{"formula": "Al2TmGe2", "sg": "P-3m1", "case": "(01-12)-oriented surface", "xc": "RPBE", "adsorption energy of whole N2 in RPBE [eV]": -0.21}
{"formula": "TaP", "sg": "I41md", "case": "(112)-oriented surface", "xc": "RPBE", "adsorption energy of whole N2 in RPBE [eV]": -0.82}